Relaxed structures from a DFT study of Pd at the (11-22)[1-100] symmetric tilt grain boundary in hcp Ru

They can include metastable forms and reference structures, such as a clean host or a free molecule. Learned potentials proposed many of the starting structures, and made any amorphous part.

A slab (PdRu176, net moment 0.1 μB), relaxed in r2SCAN with the first 24 atoms held:
177
Lattice="9.3673 5.0477 0 0 10.0955 0 0 0 36.82" pbc="T T F"
Ru 3.11 3.058 16.586
Ru 3.917 5.582 16.586
Ru 8.601 5.582 16.586
Ru 3.11 8.106 16.586
Ru 7.793 8.106 16.586
Ru 3.917 10.629 16.586
Ru 8.601 10.63 16.586
Ru 7.793 13.153 16.586
Ru 0.765 2.327 17.836
Ru 1.579 4.851 17.836
Ru 6.262 4.851 17.836
Ru 0.765 7.375 17.836
Ru 5.448 7.375 17.836
Ru 1.579 9.899 17.836
Ru 6.262 9.899 17.836
Ru 5.448 12.423 17.836
Ru 3.112 3.066 19.086
Ru 3.915 5.59 19.086
Ru 8.599 5.59 19.086
Ru 3.112 8.114 19.086
Ru 7.795 8.114 19.086
Ru 3.915 10.637 19.086
Ru 8.599 10.637 19.086
Ru 7.795 13.161 19.086
Pd 3.115 10.241 5.259
Ru 1.536 2.002 6.468
Ru 0.797 4.501 6.501
Ru 5.485 4.513 6.495
Ru 1.536 7.036 6.484
Ru 6.224 7.041 6.497
Ru 5.493 9.541 6.482
Ru 0.798 9.579 6.493
Ru 6.228 12.085 6.483
Ru 3.138 3.809 7.483
Ru 3.889 6.327 7.476
Ru 8.575 6.334 7.464
Ru 3.143 8.842 7.48
Ru 7.829 8.859 7.471
Ru 3.911 11.382 7.487
Ru 8.572 11.384 7.469
Ru 7.82 13.903 7.468
Ru 5.449 3.057 8.642
Ru 1.579 5.588 8.643
Ru 6.267 5.585 8.643
Ru 0.763 8.106 8.638
Ru 5.449 8.102 8.648
Ru 1.576 10.643 8.639
Ru 6.263 10.634 8.637
Ru 0.762 3.067 8.656
Ru 3.131 2.357 9.768
Ru 3.894 4.881 9.761
Ru 8.581 4.883 9.758
Ru 3.132 7.406 9.767
Ru 7.814 7.407 9.761
Ru 3.893 9.931 9.766
Ru 8.582 9.928 9.759
Ru 7.814 12.454 9.759
Ru 0.781 1.608 10.931
Ru 1.566 4.138 10.939
Ru 6.248 4.131 10.927
Ru 0.78 6.659 10.93
Ru 5.461 6.655 10.929
Ru 1.565 9.18 10.926
Ru 6.249 9.179 10.929
Ru 5.464 11.703 10.931
Ru 8.588 13.523 12.05
Ru 3.906 3.426 12.053
Ru 3.122 5.948 12.058
Ru 7.806 5.952 12.051
Ru 3.906 8.473 12.053
Ru 8.589 8.476 12.051
Ru 3.121 10.999 12.054
Ru 7.806 11 12.051
Ru 1.56 2.685 13.21
Ru 0.781 5.209 13.211
Ru 5.467 5.207 13.211
Ru 1.561 7.732 13.211
Ru 6.244 7.732 13.209
Ru 0.783 10.256 13.209
Ru 5.466 10.256 13.209
Ru 6.245 12.779 13.209
Ru 3.119 4.491 14.331
Ru 7.803 4.491 14.331
Ru 3.911 7.011 14.334
Ru 8.594 7.012 14.332
Ru 3.12 9.537 14.332
Ru 7.803 9.537 14.331
Ru 3.91 12.06 14.333
Ru 8.593 12.061 14.333
Ru 1.58 1.246 15.513
Ru 0.764 3.768 15.512
Ru 5.449 3.768 15.511
Ru 1.579 6.294 15.512
Ru 6.264 6.293 15.514
Ru 0.764 8.816 15.511
Ru 5.449 8.815 15.511
Ru 6.263 11.341 15.512
Ru 1.581 1.254 20.163
Ru 0.763 3.777 20.163
Ru 5.446 3.777 20.164
Ru 1.581 6.302 20.162
Ru 6.264 6.302 20.162
Ru 0.762 8.825 20.163
Ru 5.446 8.825 20.164
Ru 6.264 11.349 20.162
Ru 3.121 4.498 21.344
Ru 7.805 4.497 21.344
Ru 3.908 7.021 21.343
Ru 8.592 7.021 21.342
Ru 3.121 9.545 21.344
Ru 7.805 9.545 21.344
Ru 3.908 12.069 21.343
Ru 8.592 12.069 21.343
Ru 1.563 2.693 22.461
Ru 0.782 5.217 22.461
Ru 5.466 5.217 22.461
Ru 1.563 7.74 22.461
Ru 6.247 7.74 22.461
Ru 0.782 10.265 22.462
Ru 5.466 10.265 22.462
Ru 6.247 12.788 22.461
Ru 3.906 3.427 23.618
Ru 3.122 5.951 23.62
Ru 7.806 5.951 23.62
Ru 3.906 8.475 23.618
Ru 8.59 8.475 23.619
Ru 3.122 10.999 23.62
Ru 7.806 10.999 23.62
Ru 8.59 13.523 23.619
Ru 0.784 1.631 24.754
Ru 1.56 4.154 24.753
Ru 6.243 4.155 24.753
Ru 0.784 6.679 24.754
Ru 5.467 6.679 24.754
Ru 1.56 9.202 24.753
Ru 6.243 9.202 24.753
Ru 5.467 11.726 24.754
Ru 3.12 2.345 25.89
Ru 3.908 4.868 25.89
Ru 8.592 4.868 25.89
Ru 3.12 7.392 25.89
Ru 7.804 7.392 25.89
Ru 3.908 9.916 25.89
Ru 8.592 9.916 25.89
Ru 7.804 12.44 25.89
Ru 0.791 3.091 27.05
Ru 5.474 3.091 27.05
Ru 1.554 5.615 27.052
Ru 6.238 5.615 27.052
Ru 0.791 8.139 27.05
Ru 5.474 8.139 27.05
Ru 1.554 10.663 27.052
Ru 6.238 10.663 27.052
Ru 3.105 3.794 28.171
Ru 3.923 6.318 28.172
Ru 8.607 6.319 28.172
Ru 3.105 8.842 28.171
Ru 7.789 8.842 28.171
Ru 3.923 11.366 28.172
Ru 8.607 11.366 28.172
Ru 7.789 13.889 28.171
Ru 1.546 2.013 29.343
Ru 0.8 4.538 29.342
Ru 5.484 4.538 29.342
Ru 1.546 7.061 29.343
Ru 6.229 7.061 29.343
Ru 0.8 9.585 29.342
Ru 5.484 9.585 29.342
Ru 6.229 12.109 29.343
Ru 3.881 2.729 30.319
Ru 3.148 5.249 30.32
Ru 7.832 5.249 30.32
Ru 3.881 7.777 30.319
Ru 8.564 7.776 30.319
Ru 3.148 10.296 30.32
Ru 7.832 10.296 30.32
Ru 8.564 12.825 30.319

A slab (PdRu175, net moment 0.2 μB), relaxed in r2SCAN with the first 24 atoms held:
176
Lattice="9.3673 5.0477 0 0 10.0955 0 0 0 36.82" pbc="T T F"
Ru 3.11 3.058 16.586
Ru 3.917 5.582 16.586
Ru 8.601 5.582 16.586
Ru 3.11 8.106 16.586
Ru 7.793 8.106 16.586
Ru 3.917 10.629 16.586
Ru 8.601 10.63 16.586
Ru 7.793 13.153 16.586
Ru 0.765 2.327 17.836
Ru 1.579 4.851 17.836
Ru 6.262 4.851 17.836
Ru 0.765 7.375 17.836
Ru 5.448 7.375 17.836
Ru 1.579 9.899 17.836
Ru 6.262 9.899 17.836
Ru 5.448 12.423 17.836
Ru 3.112 3.066 19.086
Ru 3.915 5.59 19.086
Ru 8.599 5.59 19.086
Ru 3.112 8.114 19.086
Ru 7.795 8.114 19.086
Ru 3.915 10.637 19.086
Ru 8.599 10.637 19.086
Ru 7.795 13.161 19.086
Ru 1.532 1.915 6.484
Ru 0.723 4.493 6.499
Ru 5.567 4.558 6.488
Ru 1.535 7.043 6.502
Ru 6.255 7.045 6.502
Ru 0.783 9.551 6.506
Ru 5.49 9.56 6.494
Ru 6.229 12.099 6.5
Pd 3.163 3.808 7.345
Ru 3.867 11.34 7.447
Ru 8.573 6.34 7.468
Ru 3.901 6.365 7.47
Ru 3.138 8.855 7.475
Ru 7.819 8.869 7.469
Ru 8.556 11.391 7.466
Ru 7.827 13.912 7.471
Ru 0.777 3.056 8.641
Ru 5.45 3.053 8.648
Ru 1.574 5.591 8.633
Ru 5.45 8.11 8.648
Ru 6.255 10.633 8.648
Ru 6.263 5.586 8.664
Ru 0.766 8.092 8.653
Ru 1.574 10.623 8.656
Ru 3.131 2.353 9.778
Ru 3.895 4.9 9.767
Ru 8.584 4.882 9.767
Ru 3.129 7.402 9.756
Ru 7.824 7.408 9.76
Ru 3.895 9.928 9.762
Ru 8.579 9.933 9.758
Ru 7.8 12.457 9.761
Ru 0.777 1.607 10.936
Ru 1.567 4.127 10.925
Ru 6.246 4.133 10.933
Ru 0.78 6.654 10.931
Ru 5.46 6.654 10.934
Ru 1.563 9.175 10.934
Ru 6.249 9.174 10.931
Ru 5.464 11.706 10.933
Ru 3.121 11.007 12.038
Ru 3.909 3.433 12.056
Ru 3.122 5.951 12.051
Ru 7.805 5.952 12.052
Ru 3.904 8.481 12.053
Ru 8.589 8.476 12.053
Ru 7.805 10.998 12.051
Ru 8.59 13.522 12.051
Ru 1.56 2.688 13.211
Ru 0.782 5.207 13.207
Ru 5.468 5.208 13.21
Ru 1.562 7.728 13.209
Ru 6.245 7.733 13.211
Ru 0.785 10.259 13.213
Ru 5.466 10.259 13.213
Ru 6.246 12.778 13.212
Ru 3.119 4.488 14.329
Ru 7.804 4.489 14.331
Ru 3.91 7.013 14.333
Ru 8.593 7.014 14.333
Ru 3.119 9.539 14.333
Ru 7.802 9.538 14.331
Ru 3.908 12.062 14.332
Ru 8.594 12.06 14.333
Ru 1.58 1.244 15.512
Ru 0.765 3.769 15.512
Ru 5.448 3.768 15.512
Ru 1.579 6.294 15.513
Ru 6.263 6.293 15.513
Ru 0.765 8.817 15.509
Ru 5.448 8.817 15.51
Ru 6.263 11.341 15.514
Ru 1.581 1.254 20.163
Ru 0.763 3.777 20.163
Ru 5.446 3.777 20.164
Ru 1.581 6.302 20.162
Ru 6.264 6.302 20.162
Ru 0.762 8.825 20.164
Ru 5.446 8.825 20.164
Ru 6.264 11.349 20.163
Ru 3.121 4.498 21.344
Ru 7.805 4.498 21.344
Ru 3.908 7.021 21.343
Ru 8.592 7.021 21.342
Ru 3.121 9.545 21.344
Ru 7.805 9.545 21.344
Ru 3.908 12.068 21.343
Ru 8.592 12.069 21.343
Ru 1.563 2.693 22.461
Ru 0.782 5.217 22.462
Ru 5.466 5.217 22.462
Ru 1.563 7.74 22.461
Ru 6.247 7.74 22.461
Ru 0.782 10.265 22.462
Ru 5.466 10.265 22.461
Ru 6.247 12.788 22.461
Ru 3.906 3.427 23.618
Ru 3.122 5.951 23.62
Ru 7.806 5.951 23.62
Ru 3.906 8.475 23.619
Ru 8.59 8.475 23.619
Ru 3.122 10.999 23.62
Ru 7.806 10.999 23.62
Ru 8.59 13.523 23.618
Ru 0.784 1.631 24.754
Ru 1.56 4.155 24.753
Ru 6.243 4.155 24.753
Ru 0.784 6.679 24.754
Ru 5.467 6.679 24.754
Ru 1.56 9.202 24.753
Ru 6.243 9.202 24.753
Ru 5.467 11.727 24.754
Ru 3.12 2.345 25.89
Ru 3.908 4.868 25.89
Ru 8.592 4.868 25.89
Ru 3.12 7.392 25.89
Ru 7.804 7.392 25.89
Ru 3.908 9.916 25.89
Ru 8.592 9.916 25.89
Ru 7.804 12.44 25.89
Ru 0.791 3.091 27.05
Ru 5.474 3.091 27.05
Ru 1.554 5.615 27.052
Ru 6.238 5.615 27.052
Ru 0.791 8.139 27.05
Ru 5.474 8.139 27.05
Ru 1.554 10.663 27.052
Ru 6.238 10.663 27.052
Ru 3.105 3.794 28.171
Ru 3.923 6.319 28.172
Ru 8.607 6.319 28.172
Ru 3.105 8.842 28.171
Ru 7.789 8.842 28.171
Ru 3.923 11.366 28.172
Ru 8.607 11.366 28.172
Ru 7.789 13.889 28.171
Ru 1.546 2.013 29.343
Ru 0.8 4.538 29.342
Ru 5.484 4.538 29.342
Ru 1.546 7.061 29.343
Ru 6.229 7.061 29.343
Ru 0.8 9.585 29.342
Ru 5.484 9.585 29.342
Ru 6.229 12.109 29.343
Ru 3.88 2.729 30.319
Ru 3.148 5.249 30.32
Ru 7.832 5.249 30.32
Ru 3.88 7.777 30.319
Ru 8.564 7.777 30.319
Ru 3.148 10.297 30.32
Ru 7.832 10.297 30.32
Ru 8.564 12.825 30.319
